With r2SCAN+rVV10, we obtain for the etch step (*NH)(*O)2SiF + H(g) → (*O)2SiHF + *NH• (H• breaking the Si-N back bond, from the Si side; NH in place of one of the site's O neighbours) on α-cristobalite SiO$_2$(101) with 4.9 single Si-OH groups per nm² (1.63 nm² cell) (remark: the product is barely a minimum) a zero-point correction to ΔE$_r$, infinitely separated reactants to product of 0.17 eV.

With r2SCAN+rVV10, we obtain for the reaction Cl* + H* → HCl(g) (recombinative desorption) at an atom of a step's edge and the lower terrace's nearest (Si-Cl and C-H) on otherwise H-covered 4H-SiC(000-1) with bilayer steps (2.62 nm² cell) a change in zero-point energy on reaction to the separated products of -0.18 eV.

With r2SCAN+rVV10, we obtain for the etch step (*Ge)(*GeF)(*Si)SiF + F(g) → (*Ge)(*Si)SiF2 + *GeF• (F• breaking the Si-Ge dimer bond, from the Si side) on Si$_{0.5}$Ge$_{0.5}$(100)-(2×1) slab with every dimer atom bonded to a single F (at a site where one Si atom starts bonded to F at 1.59, Si at 2.36, Ge at 2.39, Ge at 2.47 Å, 1.22 nm² cell) (remark: one random arrangement of the alloy) a zero-point correction to ΔE$_r$, infinitely separated reactants to product of 0.06 eV.

Calculations on the etch step HBr(g) → Br (on 1 Ga) + H (on 1 N) (HBr splitting its H-Br bond, starting over Ga and N) on clean GaN(10-10) surface (0.99 nm² cell) with r2SCAN+rVV10 yield a zero-point term in the energy of reaction, referenced to the separated reactants of 0.17 eV.

With r2SCAN+rVV10, we obtain for the etch step *RuCl2 + *Cl → RuCl3(g) (the Ru is an adatom, and takes Cl from the terrace) on Ru(0001) with 4.0 Cl per nm² on its terrace (1.01 nm² cell) (remark: other bonds change too; the open-shell product is less sure) a zero-point vibrational energy correction to the reaction energy, final state the separated products of -0.05 eV.

Calculations on the etch step (*Si)3SiBr + H(g) → Si-H-Si, with the radical bridging the two atoms whose bond has parted (H• breaking the Si-Si back bond) on Si(111), with one Br on each top Si atom (1.15 nm² cell) with r2SCAN+rVV10 (remark: its electronic state is in doubt) yield a zero-point correction to ΔE$_r$, infinitely separated reactants to product of 0.18 eV.

With r2SCAN+rVV10, we obtain for the ligand transfer F* + AlCl3 → Cl* + AlFCl2, which hands Cl to a top Hf atom (originally bonded to 5 F and 3 O) on fluorinated monoclinic HfO2(-111), with 18.3 F per nm² (1.31 nm² cell) (remark: other bonds change too; the starting site has a lower form; the surface is metastable, as it has a lower form) a ZPE correction to the reaction energy (separated reactants → separated products) of 0.00 eV.

With r2SCAN+rVV10, we obtain for the etch step *Al + *NH2 + HI(g) → *Al-I + NH3(g) (HI turning NH2 into NH3) on (0001)-oriented AlN whose top aluminum layer is 75% NH$_2$-capped and 25% NH$_3$-capped (1.00 nm² cell) (remark: other bonds change too; the polar slab has an unscreened field) a ZPE correction to the reaction energy (separated reactants → separated products) of 0.06 eV.